Computed values

compound	space group	method	formation energy [eV/atom]
YbCdO$_{2}$H$_{2}$Cl$_{2}$	No. 156	r2SCAN+rVV10	-1.8
Mg2Co2Si	P4/mbm	DFT-r2SCAN	-0.1
BaTl$_{2}$O$_{4}$	No. 227	DFT-r2SCAN	-1.4
MnCoCsCl$_{6}$	No. 5	r2SCAN+U+rVV10	-1.4
Ta2Ir2Au	P4/mbm	DFT-r2SCAN	-0.5
In$_{3}$IrSc$_{4}$	No. 123	DFT-r2SCAN	-0.7
Mg3Rh2P2	Pbcm	DFT-r2SCAN	-0.8
Ag$_{5}$Pd$_{6}$S	No. 71	DFT-r2SCAN	-0.1
Hf$_{2}$Ce$_{5}$O$_{12}$	No. 12	r2SCAN+U	-3.9
Au$_{6}$AgSr$_{2}$Ge	No. 12	DFT-r2SCAN	-0.4
NiV$_{12}$Si$_{3}$	No. 47	DFT-r2SCAN	-0.4
Pd$_{4}$Ba$_{2}$Ge$_{3}$Sb	No. 115	DFT-r2SCAN	-0.7
Al$_{3}$Au$_{2}$Sr$_{3}$	No. 63	DFT-r2SCAN	-0.5
Cd$_{2}$GeS$_{4}$	No. 121	r2SCAN+rVV10	-0.6
Nb$_{3}$PoAt$_{7}$	No. 156	r2SCAN+rVV10	-0.4
Bi$_{2}$CaSr$_{2}$	No. 72	r2SCAN+rVV10	-1.0
HfLa$_{3}$P$_{4}$	No. 65	DFT-r2SCAN	-1.7
KCm$_{2}$NbO$_{6}$	No. 12	DFT-r2SCAN	-3.2
Zn$_{2}$AgF$_{6}$	No. 12	DFT-r2SCAN	-2.1
Al$_{8}$Cu$_{4}$Zr	No. 139	DFT-r2SCAN	-0.3
ReRb$_{2}$OCl$_{5}$	No. 107	r2SCAN+rVV10	-1.7
LiPuF4	I41/a	r2SCAN+U	-3.8
In$_{5}$RhZr	No. 123	DFT-r2SCAN	-0.4
UCl3·6H2O	P2/c	r2SCAN+rVV10	-1.3
Ni$_{2}$Mg$_{3}$	No. 148	DFT-r2SCAN	0.0
Rh$_{3}$V$_{2}$MgSb$_{3}$	No. 9	DFT-r2SCAN	-0.6
SnTiMg$_{2}$O$_{6}$	No. 146	DFT-r2SCAN	-2.7
TlSrZnBr5	C2/c	r2SCAN+rVV10	-1.5
MgAg$_{2}$Rb$_{3}$Br$_{9}$	No. 164	r2SCAN+rVV10	-1.3
Tm$_{3}$PmNa$_{4}$Te$_{8}$	No. 166	r2SCAN+rVV10	-1.6
YLi$_{3}$S$_{3}$	No. 148	DFT-r2SCAN	-1.8
NaLaCu2P2	P-3m1	DFT-r2SCAN	-0.8